Computed values

Formula	System	Method	Remark	O 1s binding energy shift in the initial-state approximation, relative to the O mean in the pristine film [eV]	Initial-state ΔBE(O 1s) vs. the same atom without the defect [eV]
InGaZnO4 quenched into the amorphous state at 270 K ps⁻¹	O atom (bonded to 2 In and 2 Zn; 3.53 Å from the defect) at interstitial H (charge +1; as a hydroxyl; nearest metals Zn at 2.5 Å, In at 2.8 Å, In at 2.8 Å, Ga at 3.0 Å and In at 3.1 Å)	r2SCAN	not checked against measurements; a learned potential made the glass; without the cell's charged background, about 0.2 eV higher per unit of positive charge; with the core hole its sign may differ	-0.14	0.39